HSE06, as a correction to r2SCAN+rVV10 gives orthorhombic K₂SnTe₂(010) [Cmc2₁] an ionisation energy by HSE06 of 4.18 eV and an electron affinity by HSE06 at the most stable face of 2.45 eV.

HSE06, as a correction to r2SCAN+rVV10 gives the (10-14) surface of Sn4GeTe4Se [R3m] (remark: a learned potential puts a cut that couldn't be used 0.05 J/m² lower) an ionisation energy by HSE06 of 4.11 eV and an electron affinity by HSE06 at the most stable face of 3.84 eV.

HSE06, as a correction to r2SCAN predicts that scandium aluminate perovskite(100) [Pnma] has an ionisation energy by HSE06 of 7.79 eV and an electron affinity by HSE06 of 1.22 eV.

HSE06, as a correction to r2SCAN+rVV10 gives rhombohedral Ge₂TeSe(112̄0) [R3m] an ionisation energy by HSE06 of 4.75 eV and an electron affinity by HSE06 at the most stable face of 4.01 eV.

HSE06, as a correction to r2SCAN+rVV10 gives rhombohedral AlSiTe(0001) [R3̄m] an ionisation energy by HSE06 of 4.79 eV and an electron affinity by HSE06 of 3.33 eV.

HSE06, as a correction to r2SCAN+rVV10 predicts that orthorhombic Ba₂CdS₃(001) [Pnma] (remark: from the mean of two faces 1.1 eV apart) has an ionisation energy by HSE06 of 5.33 eV and an electron affinity by HSE06 of 2.17 eV.

HSE06, as a correction to r2SCAN+rVV10 gives monoclinic RbAu(SeO₄)₂(101̄) [C2/m] an ionisation energy by HSE06 of 8.99 eV and an electron affinity by HSE06 of 5.87 eV.

HSE06, as a correction to r2SCAN+rVV10 predicts that hexagonal SrZnOTe(101̄0) [P6₃mc] has an ionisation energy by HSE06 of 4.94 eV and an electron affinity by HSE06 at the most stable face of 1.88 eV.

HSE06, as a correction to r2SCAN+rVV10 gives trigonal Hg₃GeO₂F₆(101̄1) [P3̄m1] (atoms: as cut) an ionisation energy by HSE06 of 7.79 eV and an electron affinity by HSE06 of 4.28 eV.

HSE06, as a correction to r2SCAN+rVV10 predicts that the (11-20) surface of ZnGaAsS [R3m] has an ionisation energy by HSE06 of 5.51 eV and an electron affinity by HSE06 at the most stable face of 3.47 eV.

HSE06, as a correction to r2SCAN+rVV10 gives trigonal Mo₂Te₃Se(0001) [P3m1] (against: water) (remark: edges about 0.4 eV higher on a face of like energy) an ionisation energy by HSE06 of 5.21 eV and an electron affinity by HSE06 of 4.22 eV.

HSE06, as a correction to r2SCAN+rVV10 gives the (01-12) surface of KBO2 [R-3c] (remark: about 1.4 eV more on a face of like energy) an ionisation energy by HSE06 of 5.36 eV and an electron affinity by HSE06 of -0.78 eV.

HSE06, as a correction to r2SCAN+rVV10 predicts that monoclinic Cu₂CdSiSe₃S(001) [Cm] has an ionisation energy by HSE06 of 5.41 eV and an electron affinity by HSE06 at the most stable face of 3.57 eV.

HSE06, as a correction to r2SCAN+rVV10 predicts that orthorhombic In₄SeS₅(111) [Pmmn] (remark: about 0.6 eV more on a face of like energy; a learned potential puts a cut that couldn't be used 0.05 J/m² lower; the crystal distorts in a learned potential) has an ionisation energy by HSE06 of 6.62 eV and an electron affinity by HSE06 of 5.36 eV.

HSE06, as a correction to r2SCAN+rVV10 gives the (100) surface of Ba2PrRuO6 [C2/m] (remark: from the mean of two faces 1.0 eV apart; about 1.5 eV more on a face of like energy; 4f levels left out) an ionisation energy by HSE06 of 4.88 eV and an electron affinity by HSE06 of 2.52 eV.

HSE06, as a correction to r2SCAN+rVV10 predicts that orthorhombic BiInO₄(010) [Cmmm] has an ionisation energy by HSE06 of 8.75 eV and an electron affinity by HSE06 at the most stable face of 7.65 eV.

HSE06, as a correction to r2SCAN+rVV10 predicts that monoclinic AgSi₂P₃(133̄) [Cc] has an ionisation energy by HSE06 of 5.46 eV and an electron affinity by HSE06 of 4.58 eV.

HSE06, as a correction to r2SCAN+rVV10 gives M'-type thulium tantalate(010) (remark: 4f levels left out) an ionisation energy by HSE06 of 8.82 eV and an electron affinity by HSE06 of 3.12 eV.

HSE06, as a correction to r2SCAN+rVV10 gives rhombohedral Ra₃Y₄O₉(011̄2) [R3̄] (remark: the crystal distorts in a learned potential) an ionisation energy by HSE06 of 4.90 eV and an electron affinity by HSE06 of 0.26 eV.

HSE06, as a correction to r2SCAN+rVV10 gives wolframite-type scandium tantalate(010) an ionisation energy by HSE06 of 8.16 eV and an electron affinity by HSE06 at the most stable face of 2.33 eV.

HSE06, as a correction to r2SCAN+rVV10 gives the (11-20) surface of Li2HfTeO6 [R3] (remark: a learned potential puts a cut that couldn't be used 0.18 J/m² lower) an ionisation energy by HSE06 of 8.97 eV and an electron affinity by HSE06 at the most stable face of 3.82 eV.

HSE06, as a correction to r2SCAN predicts that the (31-1) surface of Ca2Ge3O8 [C2/m] has an ionisation energy by HSE06 of 7.94 eV and an electron affinity by HSE06 of 2.88 eV.

HSE06, as a correction to r2SCAN+rVV10 gives the (100) facet of monoclinic LiUO₂(BO₃) [P2₁/c] an ionisation energy by HSE06 of 8.50 eV and an electron affinity by HSE06 of 4.52 eV.

HSE06, as a correction to r2SCAN+rVV10 predicts that alpha-bismuth selenide(0001) has an ionisation energy by HSE06 of 5.79 eV and an electron affinity by HSE06 at the most stable face of 5.10 eV.

HSE06, as a correction to r2SCAN+rVV10 predicts that tetragonal CuInGeS₄(110) [I4̄] (remark: about 0.5 eV more on a face of like energy; a learned potential puts a cut that couldn't be used 0.10 J/m² lower) has an ionisation energy by HSE06 of 6.20 eV and an electron affinity by HSE06 at the most stable face of 3.70 eV.

HSE06, as a correction to r2SCAN+rVV10 predicts that the (010) surface of Tl3TaSe2S2 [Fmm2] has an ionisation energy by HSE06 of 5.16 eV and an electron affinity by HSE06 at the most stable face of 2.77 eV.

HSE06, as a correction to r2SCAN+rVV10 gives monoclinic CdSnSbP(010) [Cc] an ionisation energy by HSE06 of 5.03 eV and an electron affinity by HSE06 of 4.24 eV.

HSE06, as a correction to r2SCAN+rVV10 gives trigonal K₄Zr₅O₁₂(101̄1) [P3̄m1] (remark: edges about 0.7 eV higher on a face of like energy) an ionisation energy by HSE06 of 6.33 eV and an electron affinity by HSE06 at the most stable face of 1.72 eV.

HSE06, as a correction to r2SCAN+rVV10 gives ZB gallium arsenide(110) an ionisation energy by HSE06 of 5.28 eV and an electron affinity by HSE06 at the most stable face of 3.84 eV. In experiments on the (110) surface of GaAs (F-43m), the ionisation energy is 5.56 eV ((110) face) and the electron affinity is 4.07 eV (single crystal, (110) face, photoelectric threshold minus gap).

HSE06, as a correction to r2SCAN+rVV10 predicts that hexagonal Zn₂InGaO₅(101̄0) [P6₃/mmc] has an ionisation energy by HSE06 of 7.23 eV and an electron affinity by HSE06 of 4.13 eV.

HSE06, as a correction to r2SCAN+rVV10 gives 2H-silver aluminate(101̄0) an ionisation energy by HSE06 of 6.37 eV and an electron affinity by HSE06 at the most stable face of 3.49 eV.

HSE06, as a correction to r2SCAN+rVV10 predicts that orthorhombic BaLaCuS₃(100) [Pnma] (remark: about 0.5 eV more on a face of like energy) has an ionisation energy by HSE06 of 4.85 eV and an electron affinity by HSE06 at the most stable face of 2.95 eV.